Task: estimate the r2SCAN result for SnGe5Pb2 in Pmm2.
Answer: distance from lead to the furthest atom in its first coordination sphere 2.864 Å

Task: estimate the r2SCAN+rVV10 result for PbSiC2 in Pmm2.
Answer: distance from lead to the furthest atom in its first coordination sphere 2.671 Å

Task: estimate the HSE06+D3 result for PbRuO3 in P21/m (at 6 GPa).
Answer: distance from lead to the furthest atom in its first coordination sphere 2.408 Å and ΔV/V -5.868 %

Task: estimate the r2SCAN result for Pb₃SeTe₂ in Cmmm (P = 6 GPa).
Answer: distance from lead to the furthest atom in its first coordination sphere 3.732 Å and ΔV/V -10.29 %

Q: What does HSE06 give for Mg₂Pb₃Se₃S₂ in Imm2 (-1.5% uniaxial deformation along [100])?
A: The distance from lead to the furthest atom in its first coordination sphere is 3.209 Å and the average lateral strain is 0.424 %.

Q: What does r2SCAN give for Pb₃Be₃S₂Se₄ in Cm (-1.5% uniaxial deformation along [010])?
A: The distance from lead to the furthest atom in its first coordination sphere is 3.104 Å and the average lateral strain is 0.337 %.

Q: What does r2SCAN+rVV10 give for PbSnSe₂ in Amm2?
A: The distance from lead to the furthest atom in its first coordination sphere is 3.054 Å.

Q: What does HSE06 give for Pb₃SnS₂Se₂ in Pmm2?
A: The distance from lead to the furthest atom in its first coordination sphere is 3.185 Å.

Task: estimate the HSE06 result for SrCaSnPbTe4 in P2/m (+1% uniaxial strain along [010]).
Answer: distance from lead to the furthest atom in its first coordination sphere 3.295 Å and average lateral strain -0.285 %

Task: estimate the r2SCAN result for Nb₅Pb in Cmmm ((010)-plane biaxial strain: -1%).
Answer: distance from lead to the furthest atom in its first coordination sphere 3.463 Å and ε_⊥ (normal to the (010) plane) 0.963 %

Task: estimate the HSE06 result for Pb₂SnS₃ in Pmmn ((001)-plane biaxial strain: -1%).
Answer: distance from lead to the furthest atom in its first coordination sphere 3.329 Å and ε_⊥ (normal to the (001) plane) 0.073 %

Q: What does r2SCAN give for orthorhombic caesium lead bromide in Pnma (+2% uniaxial deformation along [001])?
A: The distance from lead to the furthest atom in its first coordination sphere is 3.255 Å and the average lateral strain is -0.539 %.